DFT results

Calculations on the (100) surface of GaZnSr in Imm2, No. 44 (6.9 Å thick film) with PET-OMat-S (machine-learned potential) yield a surface energy σ of 0.66 J m⁻².